WC run on AgCo4Nb2Ti (C2/m) finished: net magnetization = 0.26 μ_B/atom
DFT-PBEsol run on Al2GaAuLa (Imm2) finished: elastic Debye temperature θD = 304.5 K
rev-vdW-DF2 run on Co2Ge (dicobalt germanide) (P4/nmm), (001) surface plane, 5.8 Å thick film finished: electron work function = 4.76 eV
DFT-r2SCAN run on AgBiTe2 (silver bismuth ditelluride) (R-3m), substitutional Sb on the Te site (SbTe), 1 of 14 replaced finished: lattice parameter a = 4.400 angstrom, c-axis length = 21.06 angstrom, mean dopant–neighbour distance over the 6 closest atoms = 3.033 angstrom, volume change per atom = -0.621 %